First-principles data

formula, symmetry, case, functional, remark, result
monoclinic HfO2, "P2_1/c, no. 14", "vacancy–C complex (V_O–C_O), most stable geometry for each charge state", HSE06 hybrid DFT, not checked against measurements, "lowest principal elastic dipole moment at charge 0 (positive sign: defect expands the lattice) 3.0 eV; second-largest principal component of the elastic dipole tensor for charge state 0 (positive if the defect expands the lattice) 4.6 eV; P1 in the 0 charge state (elastic dipole principal values ordered P1 ≥ P2 ≥ P3, positive for dilatation of the crystal) 8.2 eV"
zinc-blende SiGe, F-43m, "interstitial Ta, an ordered alloy, in the lowest form on its migration path", r2SCAN meta-GGA, not checked against measurements, "lowest principal elastic dipole moment at charge 0 (positive sign: defect expands the lattice) 4.5 eV; second-largest principal component of the elastic dipole tensor for charge state 0 (positive if the defect expands the lattice) 4.5 eV; P1 in the 0 charge state (elastic dipole principal values ordered P1 ≥ P2 ≥ P3, positive for dilatation of the crystal) 6.3 eV"
4H-SiC, "P6_3mc, no. 186", "Si-site Ni, most stable geometry for each charge state", DD-r2SCAN, not checked against measurements, "minimum eigenvalue of the elastic dipole tensor P(q = -2), electron chemical potential at the VBM (positive for a defect that expands the host) 3.2 eV; median eigenvalue of Pij for q = -2 and EF = Ev (positive = lattice expansion) 3.2 eV; largest elastic dipole eigenvalue at charge -2, Fermi energy at the valence-band maximum (positive if the lattice expands) 15.5 eV"
wurtzite GaN, "P6_3mc, no. 186", "Ta in an interstitial position, most stable geometry for each charge state", DD-r2SCAN, the same atoms are lower as another defect; not checked against measurements, "minimum eigenvalue of the elastic dipole tensor P(q = +2), electron chemical potential at the VBM (positive for a defect that expands the host) 23.9 eV; median eigenvalue of Pij for q = +2 and EF = Ev (positive = lattice expansion) 30.6 eV; largest elastic dipole eigenvalue at charge +2, Fermi energy at the valence-band maximum (positive if the lattice expands) 32.9 eV"
face-centered cubic Rh, -, "vacancy–Ge complex (V_Rh–Ge_Rh), in the lowest-energy configuration along its migration path", DFT (PBEsol), this method missed its lab check, minimum principal component of the elastic dipole tensor (positive = expansive) -8.2 eV; intermediate eigenvalue of the elastic dipole tensor (positive for lattice expansion) -7.9 eV; largest principal value of the elastic dipole tensor (positive for lattice expansion) -7.5 eV
anatase TiO2, I41/amd, "interstitial Na, in the lowest form on its migration path", DFT (PBEsol), not checked against measurements, "minimum eigenvalue of the elastic dipole tensor P(q = +1), electron chemical potential at the VBM (positive for a defect that expands the host) 5.4 eV; median eigenvalue of Pij for q = +1 and EF = Ev (positive = lattice expansion) 7.0 eV; largest elastic dipole eigenvalue at charge +1, Fermi energy at the valence-band maximum (positive if the lattice expands) 16.6 eV"
indium gallium zinc oxide (InGaZnO4), "P2/m, no. 10", "H–vacancy complex (H_i–V_In), ordered cation arrangement, most stable geometry at each charge q", HSEsol, the supercell may bias an open shell's anisotropy; not checked against measurements, "minimum eigenvalue of the elastic dipole tensor P(q = -1), electron chemical potential at the VBM (positive for a defect that expands the host) -2.3 eV; median eigenvalue of Pij for q = -1 and EF = Ev (positive = lattice expansion) 2.4 eV; largest elastic dipole eigenvalue at charge -1, Fermi energy at the valence-band maximum (positive if the lattice expands) 2.4 eV"
rock-salt TiN, -, "vacancy–P complex (V_N–P_N), in the lowest-energy configuration along its migration path", r2SCAN meta-GGA, a rival form or path lies close; not checked against measurements, minimum principal component of the elastic dipole tensor (positive = expansive) 18.7 eV; intermediate eigenvalue of the elastic dipole tensor (positive for lattice expansion) 21.0 eV; largest principal value of the elastic dipole tensor (positive for lattice expansion) 23.1 eV
cubic Y2O3, -, "F–F complex (F_O–F_O), most stable geometry for each charge state", DD-r2SCAN, the pair may not be bound; not checked against measurements, "minimum eigenvalue of the elastic dipole tensor P(q = +2), electron chemical potential at the VBM (positive for a defect that expands the host) 1.3 eV; median eigenvalue of Pij for q = +2 and EF = Ev (positive = lattice expansion) 2.7 eV; largest elastic dipole eigenvalue at charge +2, Fermi energy at the valence-band maximum (positive if the lattice expands) 3.1 eV"
monoclinic Ga2O3, -, "Li–Li complex (Li_Ga–Li_Ga), most stable geometry for each charge state", HSE06 hybrid DFT, the supercell may bias an open shell's anisotropy; not checked against measurements, "minimum eigenvalue of the elastic dipole tensor P(q = -1), electron chemical potential at the VBM (positive for a defect that expands the host) -3.2 eV; median eigenvalue of Pij for q = -1 and EF = Ev (positive = lattice expansion) 5.0 eV; largest elastic dipole eigenvalue at charge -1, Fermi energy at the valence-band maximum (positive if the lattice expands) 15.5 eV"
hexagonal La2O3, P-3m1, "interstitial H, in its lowest form at each charge", HSE06 hybrid DFT, not checked against measurements, "minimum eigenvalue of the elastic dipole tensor P(q = -1), electron chemical potential at the VBM (positive for a defect that expands the host) 0.9 eV; median eigenvalue of Pij for q = -1 and EF = Ev (positive = lattice expansion) 5.1 eV; largest elastic dipole eigenvalue at charge -1, Fermi energy at the valence-band maximum (positive if the lattice expands) 5.1 eV"
corundum (Al2O3), -, "S in an interstitial position, in the lowest-energy configuration along its migration path", r2SCAN meta-GGA, a rival form or path lies close; not checked against measurements, "minimum eigenvalue of the elastic dipole tensor P(q = +2), electron chemical potential at the VBM (positive for a defect that expands the host) 26.3 eV; median eigenvalue of Pij for q = +2 and EF = Ev (positive = lattice expansion) 26.3 eV; largest elastic dipole eigenvalue at charge +2, Fermi energy at the valence-band maximum (positive if the lattice expands) 44.6 eV"